Computed values

Compound; Symmetry; System; Functional; Defect formation energy [eV]
Ta3W3C2N4; P3m1; neutral N vacancy (site 1 of 4), 48-atom cell, from the pure elements; PBEsol; 4.00